Simulation summary

| compound | symmetry | system | functional | result |
|---|---|---|---|---|
| Cs<sub>2</sub>Au | I4/mmm | - | r²SCAN | electrical resistivity of a square nanowire 8 nm wide at 300 K (r2SCAN) 80.8 μΩ·cm |
| TaGa3 | I4/mmm | wavelength: 633, thickness: 10 | PBE | lowest plasma energy ħω_p over all polarisations 2.76 eV; lowest plasmon energy 15.12 eV; R(633 nm) 55 %; plasmonic quality factor −ε<sub>1</sub>/ε<sub>2</sub> at 633 nm 0.00; CIE L* 81; a* -1 |
| tetragonal BaNi<sub>2</sub>P<sub>4</sub> | - | - | PBEsol | net spin moment 0.00 μB/atom |
| Ca2PoI2 | R-3m | temperature: 300, bands: hse06, carriers: holes, doping: 19 | AMSET (r2SCAN's bands fitted to HSE06's, with spin-orbit coupling) | hole POP scattering rate at 300 K (undoped crystal) 100.5 per ps; Seebeck coefficient calculated with AMSET at 300 K and a hole concentration of 10¹⁹ cm⁻³ 273 μV/K |